Computed values

Ba2 Hf1 Se4 (space group P2_1/m) / DFT (PBEsol) / formation energy: -1.71 eV per atom
Au1 Pd8 Zn2 (space group C2/m) / DFT (PBEsol) / elastic Debye temperature: 290.9 K
CoPd2PtSe6 (space group R-3) / OFR2 / formation energy: -0.29 eV per atom
K2 Li2 S1 Se1 (space group P4mm), P_S, on 1 of 4 sublattice sites / DFT (PBEsol) / substitution energy: 3.30 eV
K2CuCoH6, (11-20) film, about 11 Å thick (on the ordered crystal's own axes) / DFT (r2SCAN) / electron affinity: 1.86 eV
ordered InAs0.25Sb0.75(010) (space group C2/m), 10.4 Å thick film / DFT-LDA / work function: 4.62 eV
Al1 Ga1 In6 Sb8 (space group Amm2) / DFT (PBEsol) / energy of mixing from In3GaSb4 and In3AlSb4 in the I-42m structure: 0.046 meV/atom
Ba2Mg2Au2SiGe3 (space group C2) / DFT (r2SCAN) / volume: 22.9 Å³ per atom
Bi1 Ga1 Sb2 Se6, Zn_Ga in a sheet, on 1 of 4 sublattice sites / hybrid DFT (HSE06) / computed widest gap near the Fermi level: 1.043 eV / computed gap between filled and empty levels: 0.000 eV
CuSbS2 (space group C2/c), (110) surface, 14.7 Å film / DFT (PBEsol) (remark: doubtful: the cells may differ in a second way, such as a distortion that only some of them made, so their differences needn't come from the stated change) / surface energy: -0.03 J/m²
S1 Sc2 Se5 Zr2 (space group Pm) / DFT-LDA / density of states within about 0.4 eV of the Fermi level: 0.320 states/eV per atom
Cd6S2SeTe3 (space group P3m1), neutral Te-on-S antisite (site 2 of 2), 36-atom cell, from the pure elements / r²SCAN+D3(BJ) / formation energy: 0.45 eV
Hf1 N6 Nb4 Ta1 (space group P-6m2) / optB88-vdW / density of states within about 0.4 eV of the Fermi level: 0.248 states/eV per atom
La5 Sn1 Te4 (space group I4/m) / DFT (r2SCAN) / computed band gap: 0.00 eV
Ir2 Rh1(001) (space group I4_1/amd), 22.9 Å thick film / DFT (PBEsol) / surface energy: 3.10 J/m²
N6 Zn1 (space group P1), Ag_Zn, on 1 of 4 sublattice sites / hybrid DFT (HSE06) / lattice constant a: 6.268 Å / lattice constant b: 6.154 Å / lattice constant c: 7.861 Å / mean distance from the doped site to its 4 nearest neighbours: 2.202 Å / change in volume per atom: 3.179 %
Co3 Fe1 Ge1 (space group Cmcm) / SevenNet-l3i5 (machine-learned potential) / lowest optical phonon at the zone centre (negative if imaginary): 62.15 cm⁻¹
BeCd3Te4 (space group I-42m) / PBE0 / computed band gap: 2.60 eV
Ba3Hg10In (space group C2/m), Sn substituting for Hg (10-fold site), 1 in 20 / DFT (PBEsol) / density of states within about 0.4 eV of the Fermi level: 0.466 states/eV per atom
hP12-tungsten diboride, Te_B (site 2 of 3), on 1 of 32 sublattice sites / SOGGA / substitution energy: 10.57 eV
Cd3 Mg1 S1 Se3(010) (space group Cm), 8.5 Å thick film / DFT (PBEsol) / ionization potential: 6.01 eV
As1 Hf2 (space group P31m), Pb_As (site 1 of 2), on 1 of 9 sublattice sites / DFT (r2SCAN) / lattice constant a: 7.289 Å / lattice constant c: 3.819 Å / mean distance from the doped site to its 9 nearest neighbours: 2.866 Å / change in volume per atom: 2.479 %
Hf4 S1 (space group P2/c) / rMS-RPBEl / density of states within about 0.2 eV of the Fermi level: 0.540 states/eV per atom
At1 Ba2 F1 O1 (space group C2/m), La_Ba (5-fold site), on 1 of 12 sublattice sites / r²SCAN+rVV10 / computed widest gap near the Fermi level: 3.038 eV / computed gap between filled and empty levels: 0.000 eV